At the transition-state theory on HSE06-D3(BJ)//r2SCAN+rVV10 level, dichlorobis(cyclopentadienyl)hafnium adsorbed on a full inhibitor layer of aniline (bound by aniline + OH* → C6H6N* + H2O; 4.2 per nm²) on amorphous HfO2 with 6.7 OH per nm² (1.19 nm² cell, gas at 10 Pa) (remark: not checked against measurements; one patch of a glass that a learned potential made; with estimated vibrations) shows a log10 of the equilibrium fractional coverage of the molecular (non-dissociated) precursor state at 250 °C, ignoring its reactions of -7.1.
According to PBEsol ΔSCF on r2SCAN geometries, the F–S complex (F(O)–S(O)) in quartz (SiO2) [P3221] (charge -1, atom: S with 2 Si at 2.03 to 2.30 Å and 1 O at 2.62 Å, part of the defect) (remark: such values missed their lab check, which had only other elements) has a S 2p XPS chemical shift vs. S on the O site (q = 0) of -2.07 eV.
According to ωB97X-D3(BJ), gaseous HfCpCl3⁺ (doublet, cation of: trichloro(cyclopentadienyl)hafnium) has a minimum stockholder (Hirshfeld) spin population at an individual Cl atom of 0.01 and a highest Hirshfeld-partitioned spin population at a single Cl center of 0.09.
According to RPBE//rev-vdW-DF2, the reaction IrCl(CO)3* + Al* → Ir(CO)3* + AlCl* on Ir(111) (remark: this method puts whole depositions too far uphill) has a reaction energy at infinite separation of the adsorbed species of -1.85 eV.
According to r2SCAN with semicore states, a Ga atom (bonded to 5 O at 1.90 to 2.10 Å) in a-InGaZnO4 model prepared by cooling at 270 K/ps (quenched, defect-free, sample ID 6) (remark: such values missed their lab check; a learned potential made the glass) has a ⁷¹Ga quadrupole coupling constant (C_Q) of -17.0 MHz.
According to rev-vdW-DF2, cyclo[CH(SiCl3)CHCHCHCH]* dissociation to (Cp)* and SiCl3* over Si-terminated C49 TiSi2(021) (indexed with a < c < b) (remark: not checked against measurements) has a reaction energy at infinite separation of the adsorbed species of -0.17 eV.
At the transition-state theory on rev-vdW-DF2//r2SCAN+rVV10 level, RuO4 adsorbed on a full inhibitor layer of thiophene (bound by thiophene → C4H3S* + ½ H2; 3.9 per nm²) on clean TiN(100) (supercell area 1.78 nm², p_gas = 10 Pa) (remark: not checked against measurements; its electronic state is in doubt; with estimated vibrations) shows a log10 of the equilibrium fractional coverage of the molecular (non-dissociated) precursor state at 250 °C, ignoring its reactions of 0.0.
At the LAK ΔSCF on r2SCAN geometries level, an In atom (with a share of the trapped electrons; neighbours O at 2.17, 2.17, 2.18 and 2.40 Å; nearest metal Zn at 2.75 Å; 1.66 Å from the defect) at an O vacancy (charge 0; the missing O was bonded to 2 In and 2 Zn; nearest metals In at 1.7 Å, Zn at 2.1 Å, In at 2.2 Å, Zn at 2.6 Å and Ga at 3.2 Å) in a-InGaZnO (In:Ga:Zn = 3:1:1) (remark: not checked against measurements; a learned potential made the glass) shows an In 3d BE shift vs. mean In BE of the defect-free film of -0.27 eV.
At the ωB97M-V/SMD//B3LYP-D4 level, the third transition state in the aqueous cleavage of the Zr-N bond of ZrF3-NHZr(OH)3 (a cluster model of the oxidised surface of a nitride of Zr) by HF2⁻ (3 further explicit waters, etchant at 1 mol/L, a path on which the metal first binds the new group; at this point: Zr-N breaks) shows a WBI(Zr–N_leaving) of 0.05, a charge of the central Zr in Knizia's intrinsic atomic orbital scheme of 1.97 e and an IAO charge on the leaving N of -1.00 e.
At the scalar-relativistic ωB97M-V level, an isolated neutral Se–I atom pair (most stable electronic state found, E = 0 for the dissociated atoms) (remark: not checked against measurements) shows a two-body interaction energy at 0.7 Å separation of 892.7 eV, a two-body interaction energy at 0.8 Å separation of 543.5 eV, a two-body interaction energy at 0.9 Å separation of 336.8 eV, a two-body interaction energy at 1 Å separation of 216.1 eV, a two-body interaction energy at 1.1 Å separation of 143.1 eV and a two-body interaction energy at 1.2 Å separation of 96.38 eV.
At the RPBE//rev-vdW-DF2 level, dissociation of adsorbed NH3 into NH2* and H* on Al-terminated Al3Ta(110) (remark: not checked against measurements) shows a reaction energy at infinite separation of the adsorbed species of -0.15 eV.
At the B2GP-PLYP-D3(BJ)//ωB97X-D3(BJ) level, Ta–O bond scission on electron attachment to gas-phase TaO giving Ta⁻ and neutral O (remark: not checked against measurements; includes a large, rough spin-orbit shift; an atom's spin-orbit lowering may be too small) shows a thermochemical threshold at 0 K of 8.26 eV.
At the harmonic transition-state theory on optB88-vdW//rev-vdW-DF2 level, dissociation of adsorbed CH2CN into CHCN* and H* on Al-terminated RuAl(100) (remark: the same calculation in rev-vdW-DF2 missed its lab check on barriers) shows a base-10 logarithm of the forward reaction rate constant in s⁻¹ at 200 °C of -0.6, a base-10 logarithm of the forward reaction rate constant in s⁻¹ at 300 °C of 2.0, a base-10 logarithm of the forward reaction rate constant in s⁻¹ at 400 °C of 3.8 and a log10 of the backward rate constant in site⁻¹ s⁻¹ at 300 °C and unit coverages of 3.1.
According to DFT-r2SCAN, a Zn atom (bonded to 4 O; 2.95 Å from the defect) at an O vacancy holding one H (charge -1; as H on metal; the missing O was bonded to 4 Zn; nearest metals Zn at 1.3 Å, Zn at 1.7 Å, Zn at 1.7 Å, Zn at 2.8 Å and In at 3.3 Å) in amorphous In-Zn oxide (In:Zn = 1:3) (remark: such values missed their lab check; a learned potential made the glass; it may ionize in a larger cell; metals trap two of the electrons, and in HSE06 such forms are almost never as stable as charge +1; includes a lasting rearrangement of the glass; the sign means little, as η is near 1) has a C_Q(⁶⁷Zn) of -10.1 MHz and a ηQ of 0.90.
At the DFT-r2SCAN level, a-InGaZnO (In:Ga:Zn = 2:2:1) with one O atom replaced by N (q = 0, d(N–Ga) = 1.91 Å, d(N–In) = 2.14, 2.26 Å) (remark: a learned potential made the glass) shows a Bader partial charge on that nitrogen of -1.13 e.
At the B2GP-PLYP-D3(BJ)//ωB97X-D3(BJ) level, gaseous WO(OMe) (name: methoxooxotungsten) (remark: not checked against measurements; a ground state's spin is unsure) shows an adiabatic ionization energy of 7.56 eV, an AEA of 1.39 eV and an anion vertical electron detachment energy (VEDE) of 1.47 eV.
At the scalar-relativistic PBE0 level, an isolated neutral Zr–Nb atom pair (lowest state identified, atoms colliding head-on, vs. initial relative kinetic energy) (remark: not checked against measurements) shows a r_min(E = 1 eV) of 1.709 Å, a r_min(E = 3 eV) of 1.656 Å, a r_min(E = 10 eV) of 1.534 Å, a r_min(E = 30 eV) of 1.364 Å, a r_min(E = 100 eV) of 1.132 Å and a r_min(E = 300 eV) of 0.905 Å.
At the transition-state theory on r2SCAN+rVV10 level, RuO4 adsorbed on a full inhibitor layer of acetylacetone (enol) (bound by Hacac + NH2* → C5H7O2* + NH3; 3.4 per nm²) on a-Si3N4 with 4.3 NH2/nm² and 4.3 NH/nm² (supercell area of 1.16 nm²) (remark: not checked against measurements; one patch of a glass that a learned potential made; the slab has a lower form; with estimated vibrations) shows an Arrhenius activation energy of molecular desorption at 250 °C of 0.38 eV, a log10 of the frequency factor for molecular desorption in s⁻¹ at 250 °C of 15.4, a log10 of the rate constant for non-dissociative desorption in s⁻¹ at 150 °C of 10.9, a log10 of the rate constant for non-dissociative desorption in s⁻¹ at 250 °C of 11.8 and a log10 of the rate constant for non-dissociative desorption in s⁻¹ at 350 °C of 12.4.
According to r2SCAN + Landauer transport, the asymmetric 22.6° grain boundary (13 -11 3)/(7 13 -9) (Σ13) in CsCl-type NiAl (remark: this method missed its lab check on pure metals' clean boundaries) has a resistance–area product (RA) of 0.650 fΩ m², a mean probability of electron backscattering into the (13 -11 3) grain for incidence from that grain of 40.1 %, a mean probability of electron backscattering into the (7 13 -9) grain for incidence from that grain of 41.1 % and an areal Landauer conductance of 0.6248 ×10¹⁵ S/m².
At the transition-state theory on rev-vdW-DF2//r2SCAN+rVV10 level, the reaction [C8H17S]* + MoCl5 → Cl* + [C8H17S]MoCl4* at a full inhibitor layer of 1-octanethiol (bound by OctSH → C8H17S* + ½ H2; 5.9 per nm²) on bare Mo(110) (1.54 nm² cell, gas at 10 Pa) (remark: not checked against measurements; from a constrained structure, not a true saddle; its electronic state is in doubt; the adsorbed precursor is ionized, so this holds only at about one per cell; the top may be a constrained point on the way into the layer; with estimated vibrations) shows a log10 of the net rate per site in s⁻¹ at 250 °C, ignoring competing reactions of -23.0, a log10 of the net rate per site in s⁻¹ at 400 °C, ignoring competing reactions of -18.0 and a log10 of the net rate per site in s⁻¹ at 550 °C, ignoring competing reactions of -14.8.
According to optB88-vdW//rev-vdW-DF2, the reaction Ni(EtCp)2* → Ni(cyclo[C(CHCH3)CHCHCHCH])(EtCp)* + H* on Ni-terminated δ-Ni2Si(100) (axes b < a < c) (remark: the same calculation in rev-vdW-DF2 missed its lab check) has an intrinsic activation energy of the surface step, from the adsorbed reactant of 0.68 eV and an ETS relative to the gas-phase reactant of -1.42 eV.
According to ωB97M-V//r2SCAN+rVV10, the reaction Al* + 3 F* + HI(g) → Al vacancy + AlF2I(g) + HF(g) at a top Al atom (originally bonded to 5 F) on α-AlF3(01-12), 5c site (cell area 1.92 nm²) (remark: r2SCAN+rVV10 missed its lab check on which materials etch) has an overall energy of reaction per atom etched of 5.78 eV.
According to DFT-PBEsol, S at the (10-12)[1-210] symmetric tilt grain boundary in hcp Ru (1.46 solutes per nm² of boundary) (remark: the same calculation in r2SCAN missed its lab check) has a minimum segregation energy over all sites, relative to the most stable bulk Ru site (negative if bound) of -1.52 eV.
At the rev-vdW-DF2 level, the surface reaction CH3CC_ads → CH2CC_ads + H_ads on single-crystal Cu(111) shows a C-H separation at the saddle point for the dissociating bond of 1.72 Å, a TS imaginary mode frequency with a frozen slab (absolute value) of 1042 1/cm, a q_ads(TS), net Bader charge of -0.70 e and a change in forward activation energy on including zero-point energy of -0.19 eV.
At the rev-vdW-DF2 level, the reaction cyclo[CH(SiI3)CHCHCHCH]* → cyclo[CH(SiI2)CHCHCHCH]* + I* on Si-terminated hexagonal MoSi2(10-11) (remark: this method missed its lab check) shows an intrinsic activation energy of the surface step, from the adsorbed reactant of 0.56 eV and an ETS relative to the gas-phase reactant of -1.07 eV.
According to ωB97M-V//ωB97X-D3(BJ), the gas-phase dissociation GaMe3(PH3)⁻ → GaMe2(PH3)⁻ + CH3 (remark: not checked against measurements; the ion is at best metastable; a dipole-bound anion wouldn't show in this basis) has a dissociation energy at 0 K of 2.14 eV.
At the RPBE on rescaled r2SCAN geometries level, a free-standing 4.97 nm thick (0001) film of Os [P63/mmc] (23 atomic layers, 300 K, current along [11-20]) (remark: not checked against measurements) shows a ballistic electrical conductance per unit transverse length of 78.2 G₀/nm, a ballistic conductance per unit area of 1.21 ×10¹⁵ S/m², an area-normalized ballistic conductance relative to bulk of 1.03 and a ratio of electrical conductivity to that of the bulk for a common constant relaxation time of 0.972.
According to DFT-r2SCAN, vacancy-mediated migration of Mn in Ti2N [P42/mnm] (substitutional on the Ti site, paired with V_Ti) has a Mn magnetic moment in the lowest-energy configuration of 3.02 μ_B, a defect-induced volume change upon relaxation, lowest-energy state of -4.8 Å^3 and a d_min(Mn-N) in the lowest-energy configuration of 2.02 Å.
According to RPBE//rev-vdW-DF2, the reaction Al(CH3CH(CH2)CH3)(hfac)* → Al(CH3CH(CH2)CH3)* + hfac* on Al-terminated θ-CuAl2(001) (hfac: hexafluoroacetylacetonate) (remark: this method puts whole depositions too far uphill; the surface itself rearranges) has a reaction energy at infinite separation of the adsorbed species of 0.38 eV.
At the r2SCAN+rVV10 level, a wurtzite-type Al0.67Sc0.33N(0001) capacitor with Zr-terminated ZrN(111) electrodes at zero bias (single-domain film 8 cation planes thick, atomically sharp contacts, less abundant cation ordered in zigzag chains, rock-salt ZrN strained to match the film, interface at the tail of the polarization vector) (remark: not checked against measurements) shows a 2D density of Al(film)···Zr(electrode) close contacts of 21.7 per nm², a minimum Al(film)–Zr(electrode) interatomic distance d_min of 3.26 Å and an avg. contact length, film Al to electrode Zr of 3.28 Å.
According to PBE0-D3(BJ)/SMD//B3LYP-D4, H2F3⁻-induced rupture of the Si–O linkage of Si(OH)3-OH in aqueous medium (associative pathway, 3 additional explicit waters, etchant concentration 1 mol/L) (remark: this method missed its lab check; the change with temperature is unreliable) has a decadic logarithm of the Eyring–Polanyi rate per bond in s⁻¹ at 80 °C with etchant at 1 mol dm⁻³ of 3.5.
At the DFT-r2SCAN level, a N-on-O substitution (N(O)) in B-Ta2O5 [C2/c] (Wyckoff position 8f, coordinated by 2 Ta at 1.92 Å on average) (remark: this charge state isn't settled) shows a r_min(N–O), charge state q = +5 of 1.24 Å, a N off-site displacement, q = +5 of 1.82 Å, a r_min(N–O), charge state q = +2 of 1.32 Å and a N off-site displacement, q = +2 of 0.79 Å.